Simulation summary

- TiO2 [R3m, No. 160]: HSE06+D3(BJ) calculated bandgap 2.0 eV; vs experiment: TiO2 (anatase, I41/amd): band gap 3.26 eV
- CoNi4Ag3 [P4mm, No. 99]: PET-OMat-S (machine-learned potential) volume 13 Å³ per atom
- WTeO6 [P-3]: LDA (remark: doubtful: it includes the strain energy of another functional's geometry) energy difference ΔE with respect to the R-3 ordered configuration -5.433 meV per atom
- Cd2PCl [R3m, No. 160]: r2SCAN volume 28 Å³ per atom
- LuFeSi [P4/nmm, No. 129]: PBEsol density of states N(E) averaged over approximately E_F ± 0.2 eV 0.857 states/eV per atom, G_Hill 66.56 GPa, VRH Young's modulus 168.0 GPa, relative energy E_rel (reference: Pnma structure) -26.50 meV per atom, ν (Hill average) 0.262, longitudinal wave velocity of the polycrystalline aggregate 4.823 km/s
- C6H2B2Cl2Se4 [P-1, No. 2]: r2SCAN+D3(BJ) distance from Se to its farthest first-shell neighbor 1.927 angstrom
- Ni2CuIn [P4/mmm]: LDA density of states N(E) averaged over approximately E_F ± 0.2 eV 0.333 states/eV per atom
- MgNi2Al [P4/mmm, No. 123]: HSE06 volume 13 Å³ per atom
- Y2IrCu3 [R-3m, No. 166]: HSE06 E_form -0.4 eV atom⁻¹
- Mg6S5Te [R3, No. 146]: r2SCAN electron band mass 0.27 mₑ
- Cs2PdF3Br [Amm2, No. 38], -0.75% biaxial strain in the (001) plane: HSE12s calculated smallest direct gap 3.771 eV
- Bi2LaInO6 [R3]: PBEsol strong-absorption edge at α = 10 × 10⁴ cm⁻¹ 3.112 eV, R(589 nm) 21.45 %, RI at 589 nm 2.726, k at 589 nm 0.000, RI at 193 nm 1.972, k at 193 nm 1.478